DFT results

Cd5HgS3Se3 (Cm)
functional: DFT-HSE06
theoretical band gap: 1.4 eV

CdCl2-type NiO2, sheet, 3 layers
functional: TASK
theoretical band gap: 1.5 eV

Al8Pt5Ru3 (Pm-3m)
functional: HSEsol
theoretical band gap: 0.0 eV

F6Na2Th (P-31m)
functional: HSE12+SOC
theoretical band gap: 9.3 eV

IrTaZn2 (F-43m), (110) surface, 8.7 Å film
functional: HISS
theoretical band gap: 0.0 eV

CaCo2Si2 (I4/mmm), (100) surface, 5.8 Å film
functional: DFT-HSE06
theoretical band gap: 0.0 eV

O3PdRa2 (Immm), (010) surface, 8.2 Å film
functional: DFT-HSE06
theoretical band gap: 1.7 eV

InO3Si (P-31m), (11-20) surface, 4.8 Å film
functional: DFT-HSE06
theoretical band gap: 3.9 eV

VW8 (I4/mmm), (110) surface, 13.3 Å film
functional: HSEsol
theoretical band gap: 0.0 eV

Pb2S3Sn (Pmmn), (010) surface, 18.6 Å film
functional: DFT-PBEsol
theoretical band gap: 0.9 eV

CoHf2Sn (P2_1/m), (100) surface, 16.3 Å film
functional: DFT-HSE06
theoretical band gap: 0.0 eV

C6NbSc3Ta2 (C2/m), (010) surface, 9.5 Å film
functional: HSEsol+SOC
theoretical band gap: 0.0 eV

Rb2LiCrI6 (P-3m1), (10-10) surface, 20.5 Å film
functional: DFT-HSE06
theoretical band gap: 2.0 eV

BaBiGePt2 (P2_1/m), (010) surface, 4.7 Å film
functional: DFT-HSE06
theoretical band gap: 0.0 eV

Hf2MoZn2 (Cmmm), (100) surface, 5.4 Å film
functional: r2SCAN+SOC
theoretical band gap: 0.0 eV

Sc6SiZn5 (Cmmm), (010) surface, 21.0 Å film
functional: DFT-r2SCAN
theoretical band gap: 0.0 eV

AgBa4In (P4/mmm), (101) surface, 15.9 Å film
functional: HISS
theoretical band gap: 0.0 eV

AgCu2Pt (I4/mmm), (100) surface, 6.0 Å film
functional: DFT-HSE06
theoretical band gap: 0.0 eV

Ag3In (I4/mmm), (100) surface, 4.2 Å film
functional: DFT-PBEsol
theoretical band gap: 0.0 eV

Co5In2Ni (I4/mmm)
functional: DFT-HSE06
theoretical band gap: 0.0 eV

Cu3Ge (P63/mmc)
functional: DFT-r2SCAN
theoretical band gap: 0.0 eV

Br2ClY (C2/m), sheet, 5 layers
functional: rVV10
theoretical band gap: 3.6 eV

O3SrV (P2_1/m)
functional: DFT-HSE06
theoretical band gap: 2.5 eV

CaGeMg (P4/nmm)
functional: DFT-HSE06
theoretical band gap: 0.5 eV

LaO6PtSb (P312), (11-20) surface, 5.3 Å film
functional: r2SCAN+rVV10
theoretical band gap: 1.3 eV

GaMnNbNi (F-43m)
functional: HSE12
theoretical band gap: 0.0 eV

AgCl (P4_2/mnm), (110) surface, 22.5 Å film
functional: rVV10
remark: doubtful: the cells may differ in a second way, such as a distortion that only some of them made, so their differences needn't come from the stated change
theoretical band gap: 1.0 eV
experimental value: bulk AgCl (Fm-3m): band gap = 3.3 eV (approximate)

ordered Hf0.5Zr0.5NbSn (I4mm)
functional: DFT-r2SCAN
theoretical band gap: 0.0 eV

AlBP2 (Pmn21), (100) surface, 12.1 Å film
functional: HISS
theoretical band gap: 2.4 eV

Na2S4SbSc (P2/m)
functional: DFT-HSE06
theoretical band gap: 2.2 eV

La2O6SnSr (P2_1/c)
functional: DFT-PBEsol
theoretical band gap: 1.8 eV

O2Pb (C2/m), (100) surface, 7.8 Å film
functional: DFT-HSE06
theoretical band gap: 1.3 eV
experimental value: bulk O2Pb (β, P42/mnm): optical gap = 1.7 eV